DFT results

Formula & Space group & Theory & E_f [eV/atom] & experiment \\
\hline
Cs2CrO4 & Pnma, orthorhombic & r2SCAN meta-GGA & -2.17 & formation enthalpy = -1429 kJ/mol (orthorhombic) \\